Simulation summary

N_i-C_i in Si (charge 0, spin 1/2, about Cs symmetry, nucleus: N with 3 Si at 1.72 to 1.77 Å, part of the defect, 2.56 Å from the atom with the most spin) was studied in DD-PBE0 on HSE06 geometries, where its isotropic ¹⁴N hyperfine coupling a equals -0.79 MHz, its axial ¹⁴N hyperfine coupling b (A∥ = a + 2b) equals 0.18 MHz, its quadrupole coupling eQVzz/h of ¹⁴N equals -1.84 MHz and its net spin on the atom (in its Voronoi cell) equals -0.001 electrons.
Within PBEsol ΔSCF on r2SCAN+rVV10 geometries, a Si atom (in Cl5Si2; bonded to 2 Cl and Si, and to O of the surface) of the adsorbed product of the step O-H* + Si2Cl6 → O-Si(SiCl3)Cl2* + HCl (SiCl3 = trichlorosilyl) on amorphous InGaZnO4 with 6.9 OH per nm² (coverage 0.86 per nm²) (remark: its lab check passed, but had no case like this; one small patch, and a learned potential made the glass; the surface is metastable, as it has a lower form; the product may have lower forms) is found to have a core-level Si 2p3/2 binding energy (from the vacuum level of the adsorbate-free surface, calibrated to one measured line) of 107.20 eV.
perovskite CaTiO3 with 2 Y for Ca and 2 Al for Ti in 8 formula units (one quasi-random cell, stress-free, space group P1, pseudocubic axes a ≤ b ≤ c) was studied in DFT-PBEsol (remark: the same calculation in PBEsol on the r2SCAN+rVV10 structure missed its lab check), where its optical permittivity along a equals 5.56, its optical permittivity along b equals 5.59 and its optical permittivity along c equals 5.53.
aqueous-phase silicon–nitrogen bond hydrolysis assisted by H3PO4 in silicon nitride modeled as the Si(NH2)3-NHSi(OH)3 cluster (3 further explicit waters, etchant at 1 mol/L, associative path) was studied in ωB97M-V/C-PCM//B3LYP-D4 (remark: this method missed its lab check; the change with temperature is unreliable; probably overstates the barrier, as another protonated group would leave first; another path, with a much lower barrier, may be taken instead; ωB97M-V's Si-N barriers are far below those from measured etch rates), where its log10 of the Eyring rate per bond in s⁻¹ (80 °C, 1 mol/L of etchant) equals 0.5 and its log10 of the Eyring rate per bond in s⁻¹ (160 °C, 1 mol/L of etchant) equals 2.7.
Within RPBE//r2SCAN+rVV10, the reaction HfCp2Me2 → Hf(C5H5)Me2* + C5H5* (HfCp2Me2 = bis(cyclopentadienyl)dimethylhafnium) on Pt(111) (clean surface) (1.07 nm² cell) (remark: not checked against measurements; its electronic state is in doubt) is found to have a reaction energy (from the separated reactants to the adsorbed products) of 0.48 eV.
A Ga atom (neighbours O at 1.93, 1.95, 1.98 and 2.02 Å; H at 1.56 Å; nearest metal Ga at 3.01 Å; 1.56 Å from the defect) at interstitial H (charge -1; as H on metal; nearest metals Ga at 1.6 Å, Zn at 2.5 Å, Ga at 2.7 Å, In at 2.9 Å and In at 3.3 Å) in In-Ga-Zn oxide (amorphous, 1:4:1 metal atomic ratio) was studied in r2SCAN ΔSCF (remark: not checked against measurements; a learned potential made the glass; usually not the lowest form at this charge; without the cell's charged background, about 0.2 eV higher per unit of positive charge), where its core-level Ga 2p binding-energy shift (relative to its element's mean in the defect-free film) equals -0.34 eV.
The reaction [C2H5O]* + Mo(cht)(CO)3 → [C2H5O]Mo(cht)(CO)2* + CO (Mo(cht)(CO)3 = tricarbonyl(cycloheptatriene)molybdenum) at a full inhibitor layer of ethanol (bound by EtOH → C2H5O* + ½ H2; 5.9 per nm²) on Mo(110) (clean surface) (1.54 nm² cell) was studied in r2SCAN+rVV10 (remark: not checked against measurements; a spectator ligand has slipped on or left its metal), where its reaction energy (from the separated reactants to the separated products) equals 0.78 eV.
Within ωB97M-V/SMD//B3LYP-D4, the rupture of the Ge–H bond of the Ge model cluster GeH(GeH3)2–H by HF(aq) (no further explicit waters, etchant at 1 mol/L, direct path with no adduct) (remark: this method missed its lab check; the change with temperature is unreliable; ωB97M-V's barriers for Ge and SiGe are far above those from measured etch rates) is found to have a Gibbs energy barrier at 80 °C (largest rise from the reactants or any minimum reached first) of 174.9 kJ/mol and a log10 of the Eyring rate per bond in s⁻¹ (80 °C, 1 mol/L of etchant) of -13.0.